Calculated properties

When the (111) surface of lanthanum nickel hydride (LaNiH₄) (Cmcm) (non-spin-polarized) is calculated with r²SCAN, the work function is 3.17 eV.
We ran r2SCAN+rVV10 on magnesium zinc sulfide (MgZn₄S₅) (I-4) (temperature: 300) and found that its lattice thermal conductivity in its best direction at 300 K by the Boltzmann equation in r2SCAN is 21.71 W/(m K), its mean lattice thermal conductivity with one isotope of each element at 300 K by the Boltzmann equation in r2SCAN is 22.25 W/(m K), its share of the heat-carrying phonons' scattering that is by four-phonon collisions at 300 K by the Boltzmann equation in r2SCAN is 13.5 %, its free path beyond which half of the heat is carried at 300 K by the Boltzmann equation in r2SCAN is 308.8 nm, its lattice thermal conductivity along a at 300 K by the Boltzmann equation in r2SCAN is 21.71 W/(m K) and its lattice thermal conductivity along b at 300 K by the Boltzmann equation in r2SCAN is 21.71 W/(m K).
We ran phonons alone in r2SCAN, at 300 K on the Y-Zr-Ru compound YZrRu (Pnma) (spin-orbit: if heavy) and found that its phonon-limited resistivity at 300 K in r2SCAN, with any correction for spin-orbit coupling is 93.71 μΩ cm and its mean free path of electrons at 300 K in r2SCAN, with any correction for spin-orbit coupling is 2.1 nm.
When lithium hafnium sulfide (LiHfS₂) (P6₃/mmc) (wavelength: 633, thickness: 10) is calculated with r²SCAN, the contrast of the reflectance between polarisations at 633 nm is 8 points.
We ran r²SCAN on Cs₄CdGa₁₂Sb₆P₄ (I-43m) and found that its net moment is 0.00 μB per atom.
When yttrium zirconium ruthenium nitride (Y₄ZrRu₂N) (C2/c) (spin-orbit: if heavy) is calculated with r²SCAN, the phonon-limited resistivity at 300 K along the best direction in r2SCAN, with any correction for spin-orbit coupling is 77.18 μΩ cm, the ratio of the highest to the lowest resistivity by direction in r2SCAN, with any correction for spin-orbit coupling is 3.10, the phonon-limited resistivity at 77 K by Ziman's formula in r2SCAN, with any correction for spin-orbit coupling is 19.51 μΩ cm, the rise of the phonon-limited resistivity with temperature at 300 K in r2SCAN, with any correction for spin-orbit coupling is 0.359 % per K, the Drude lifetime of the electrons at 300 K in r2SCAN, with any correction for spin-orbit coupling is 10.8 fs and the plasma energy in r2SCAN, with any correction for spin-orbit coupling is 2.00 eV.
When rubidium platinum sulfide (Rb₁₀Pt₉S₁₄) (R3m) is calculated with HSE, the calculated band gap is 2.04 eV.
We ran r²SCAN on PdIBr (P4₁2₁2) and found that its energy of formation is -0.36 eV per atom.